Simulation summary

Crystal	Theory	Remark	Reaction enthalpy at 298 K [eV]
reaction 7 Al(C2H5)3(g) + [NiCl2]2(g) → Ni2Al3(s) + 4 Al(C2H5)2Cl(g) + 13 C2H4(g) + 13/2 H2(g)	ωB97M(2) with measured sublimation enthalpies and rev-vdW-DF2's formation energy of the solid	the same calculation in ωB97M-V missed its lab check	2.08